rhombohedral Ga3AlPAs3 (R3m), on the lattice of In3AlPAs3 / PBEsol / calculated band gap: 0.0 eV